DFT results

* m-ZrO2, substitutional Cl on the O site neighboring substitutional C on the O site, charge -2, spin 1/2, on the O site with 4 Zr at a mean 2.21 Å and the O site with 3 Zr at a mean 2.09 Å, about C1 symmetry, nucleus: Zr with 6 O at 2.11 to 2.28 Å and 1 Cl at 2.41 Å, with the most spin: HSE06 (remark: not checked against measurements) quadrupole coupling eQVzz/h of ⁹¹Zr -24.2 MHz, field-gradient asymmetry η 0.45